First-principles data

Formula & Space group & System & Functional & Remark & Result \\
\hline
H-adatom-decorated Ni_W in isolated 1L 2H-WSe2 & - & - & DFT-HSE06 & such sites, shapes and spins missed their lab check & nearest-neighbor distance of the Ni atom (to Se) in the +1 charge state 2.32 Å; net atomic charge of Ni from Bader analysis, charge state +1 0.32 e; nearest-neighbor distance of the H atom (to Se) in the +1 charge state 1.48 Å; Δz of H above the outermost atomic plane (q = +1) 1.22 Å; net atomic charge of H from Bader analysis, charge state +1 -0.08 e; N_↑ − N_↓ (q = 0) 1 μ_B \\
rhombohedral dibismuth triselenide & #166 & interstitial nickel & r²SCAN+rVV10 & - & closest nickel–selenium distance, charge state +2 2.60 Å; closest nickel–selenium distance, charge state +1 2.33 Å; closest nickel–selenium distance, charge state 0 2.39 Å \\